{"formula": "LaCu2InO4", "sg": "P-3m1", "case": "(11-20) surface, 3.6 Å film", "xc": "HSE12s+SOC", "theoretical minimum direct energy gap [eV]": 2.603}